Simulation summary

Al2OTe2 [Imm2] by r²SCAN -> electron effective mass m* 0.40 mₑ
Ga4Y3N7 [R3m] by HSEsol -> electron effective mass m* 0.34 mₑ
In2Al4As3P3 [P3m1], +1.5% biaxial strain in the (0001) plane by GGA-PBEsol -> electron effective mass m* 0.36 mₑ
pyrochlore lanthanum zirconium oxide, +1% biaxial strain in the (001) plane by GGA-PBEsol -> electron effective mass m* 0.97 mₑ
Ba$_2$SrZr$_3$O$_9$ [#25] by GGA-PBEsol -> electron effective mass m* 0.56 mₑ
CsRbNa$_2$Cd$_2$O$_4$ [#5], +1.2% biaxial strain in the (001) plane by GGA-PBEsol -> electron effective mass m* 0.30 mₑ
tetragonal tungsten bronze K$_2$LaNb$_5$O$_{15}$ [#127] by BEEF-vdW -> electron effective mass m* 0.86 mₑ
CsGeTaS$_5$ [#2], +1.2% biaxial strain in the (001) plane by r²SCAN (remark: doubtful) -> electron effective mass m* 0.55 mₑ
Sc4In3N7 [I4/mmm] by GGA-PBEsol -> electron effective mass m* 0.29 mₑ
C6H2Br4 [P21/c] by HSE06+D3(BJ) -> electron effective mass m* 1.47 mₑ
Ag$_2$SbOF$_5$ [#44] by r²SCAN -> electron effective mass m* 0.53 mₑ
Na$_2$AuGaF$_6$ [#12], -1% biaxial strain in the (100) plane by HSE -> electron effective mass m* 0.80 mₑ
RaAg2SiS4 [I222], +1.2% shear strain between [010] and [001] by GGA-PBEsol -> electron effective mass m* 0.25 mₑ
C$_{11}$H$_{13}$ClN$_2$O [#2], +0.5% uniaxial strain along [100] by rVV10 (remark: doubtful) -> electron effective mass m* 5.19 mₑ
carbon dioxide [#60], at 1 GPa by rVV10 -> electron effective mass m* 0.72 mₑ
SrGaSiH [P3m1], +2.4% biaxial strain in the (10-10) plane, other dimensions held by GGA-PBEsol (remark: doubtful: two programs disagree under PBEsol) -> electron effective mass m* 0.24 mₑ